Calculated properties

Ti (titanium) (No. 225); PBE; bulk elastic modulus 109 GPa; vs experiment: Ti (hcp, P63/mmc): bulk modulus = 106 GPa
NaMoO3 (R-3c), +1% biaxial strain in the (0001) plane, other dimensions held; PBEsol; mean nearest-neighbour (NN) spacing 2.095 Å; shortest Mo nearest-neighbour distance 1.938 Å; longest Mo–X distance (X = first-shell neighbor) 1.938 Å
MgGa2SiO6 (P-6m2); HSE03; calculated minimum vertical band gap 1.774 eV
ZrTiVN₃ (No. 156), [1-100] axis strained uniaxially by -1.6%; MS2; density of states within about 0.2 eV of the Fermi energy 0.488 states/eV per atom